SnSi5C6 (P3m1), N_C (site 3 of 6), doped with 16.7% nitrogen
functional: DFT (PBE)
cell length a: 3.190 Å
unit cell dimension c: 15.41 Å
mean dopant-site bond length (CN = 4): 1.897 Å
ΔV/V (per-atom volumes): -0.795 %

MgCu2-type HfMo2
functional: DFT (PBEsol)
cell length a: 7.491 Å
experiment: a = 7.562 Å (MgCu2 type)

Si3GeSn2 (P3m1)
functional: DFT (PBEsol)
cell length a: 4.136 Å
unit cell dimension c: 10.13 Å
density: 4.361 g/cm^3
average nearest-neighbor distance: 2.475 Å
average bond length from Si to its 4 closest atoms: 2.509 Å

SnC (Pnnm), As substituting for Sn, 25% As
functional: DFT (PBEsol)
cell length a: 5.732 Å
lattice parameter b: 6.051 Å
unit cell dimension c: 3.582 Å
mean dopant-site bond length (CN = 3): 2.098 Å
ΔV/V (per-atom volumes): -4.199 %

TaS2, sheet, under +4% of biaxial strain in its plane
functional: DFT (PBE)
cell length a: 3.475 Å
thickness excluding van der Waals radii: 3.045 Å

TiTaGe2Si2 (F222)
functional: r2SCAN meta-GGA
cell length a: 4.903 Å
lattice parameter b: 8.510 Å
unit cell dimension c: 8.674 Å
density: 7.895 g/cm^3
average nearest-neighbor distance: 2.572 Å
average bond length from Ta to its 10 closest atoms: 2.750 Å

Ti2WMoTe8 (P3m1), Cl substituting for Te (site 1 of 8), 1 in 24
functional: rev-vdW-DF2
cell length a: 3.598 Å
unit cell dimension c: 27.88 Å
mean dopant-site bond length (CN = 3): 2.523 Å
ΔV/V (per-atom volumes): -0.585 %

hafnium zirconate (P-4m2)
functional: DFT (PBE)
cell length a: 3.612 Å
unit cell dimension c: 5.261 Å

elpasolite dipotassium sodium aluminum hexafluoride
functional: r2SCAN meta-GGA
cell length a: 8.068 Å
experiment: a = 8.122 Å (cubic elpasolite)

sodium tetrahydrogallate (Cmcm), Mg_Na, 1 of 6 replaced
functional: DFT (PBEsol)
cell length a: 6.819 Å
lattice parameter b: 6.291 Å
unit cell dimension c: 6.974 Å

Ti2Ag (I4/mmm), Au_Ag, 1 of 9 replaced
functional: DFT-LDA
cell length a: 2.851 Å
mean dopant-site bond length (CN = 12): 2.853 Å
ΔV/V (per-atom volumes): 0.009 %

InAlSb2 (P-4m2)
functional: DFT-LDA
cell length a: 4.451 Å
unit cell dimension c: 6.279 Å